First-principles data

When the reaction Si-H* + Mo(PhEt)2 → Si-Mo(PhEt)(PhEt·H)* (Mo(PhEt)2 = bis(ethylbenzene)molybdenum) on α-cristobalite SiO2(101) with 4.9 Si-H per nm² (1.63 nm² cell, gas at 10 Pa) is calculated with transition-state theory on rev-vdW-DF2//r2SCAN+rVV10 (remark: this method missed its lab check on sticking probabilities; a lower path may exist; the saddle may be that of another motion; with estimated vibrations), the Arrhenius activation energy referenced to the adsorbed state at 250 °C is 1.69 eV, the log10[k(250 °C)/s⁻¹] for the adsorbed precursor state reacting is -2.4 and the log10 of the site-normalised forward rate (s⁻¹) at 250 °C, reverse step neglected is -12.2.
When the reaction [C5H7O2]* + Zr(NMe2)4 → NMe2* + [C5H7O2]Zr(NMe2)3* (Zr(NMe2)4 = tetrakis(dimethylamido)zirconium) at a full inhibitor layer of acetylacetone (enol) (bound by Hacac → C5H7O2* + ½ H2; 3.4 per nm²), less one molecule per cell, on bare TiN(100) (1.78 nm² cell) is calculated with rev-vdW-DF2//r2SCAN+rVV10 (remark: not checked against measurements; the top may be a constrained point on the way into the layer), the transition-state energy referenced to the reactants at infinite separation is 1.27 eV.
We ran r2SCAN+rVV10 on the reaction O-H* + Y(MeCp)3 → O-Y(MeCp)2* + MeCpH (Y(MeCp)3 = tris(methylcyclopentadienyl)yttrium) at a full inhibitor layer of (dimethylamino)trimethylsilane (bound by SiMe3(NMe2) + H* → SiC3H9* + C2H7N; 2.5 per nm²) on OH-terminated amorphous HfO2 (6.7 OH nm⁻²) (supercell area of 1.19 nm²) (remark: not checked against measurements; a surface atom is drawn up, over an unknown barrier; an unconfirmed saddle; one patch of a glass that a learned potential made) and found that its transition-state energy referenced to the reactants at infinite separation is 1.69 eV, its E_TS − E_IS, with the adsorbed state as initial state (IS) is 2.59 eV and its TS energy on the inhibited surface relative to that on the uninhibited surface, each at its best site is 2.67 eV.
We ran optB88-vdW//r2SCAN+rVV10 on the reaction HfCl4 → HfCl3* + Cl* at a full inhibitor layer of phenylphosphonic acid (bound by PhPO3H2 → PC6H6O3* + ½ H2; 2.0 per nm²), less one molecule per cell, on bare W(110) (1.48 nm² cell) (remark: not checked against measurements; other bonds change too) and found that its transition-state energy referenced to the reactants at infinite separation is -3.06 eV, its TS energy on the inhibited surface relative to that on the uninhibited surface, each at its best site is -0.61 eV and its final-state energy with products adsorbed, relative to reactants at infinite separation is -3.13 eV.
When the reaction C3H8ClSi* → CH2* + C2H6ClSi* at a full inhibitor layer of chlorotrimethylsilane (bound by SiMe3Cl → SiC3H8Cl* + ½ H2; 2.5 per nm²) on clean Ru(0001) surface (supercell area of 1.57 nm²) is calculated with transition-state theory on optB88-vdW//r2SCAN+rVV10 (remark: r2SCAN+rVV10 missed its lab check on layers' densities and losses; some of the layer's molecules broke further as it was packed; the products may lie far above their lowest places; with estimated vibrations), the log10 of the rate constant of the reverse reaction in s⁻¹ at 250 °C is 10.4.
When an inhibitor layer of butanethiol (bound by BuSH → C4H9S* + ½ H2) on clean Cu(100) surface (supercell area of 1.01 nm²) is calculated with RPBE//r2SCAN+rVV10 (remark: r2SCAN+rVV10 missed its lab check on layers' densities and losses), the areal density at saturation (limit: no sites left, or further molecules bound more than 1.3 eV less strongly than the first) is 4.9 molecules per nm².
When the reaction [O]* + Mo(CO)6 → [O]Mo(CO)5* + CO at a full inhibitor layer of acetic acid (bound by AcOH → C2H3O* + O* + ½ H2; 3.9 per nm²) on clean Mo(110) surface (supercell area of 1.54 nm²) is calculated with optB88-vdW//r2SCAN+rVV10 (remark: not checked against measurements; the top may be a constrained point on the way into the layer), the transition-state energy referenced to the reactants at infinite separation is 0.50 eV.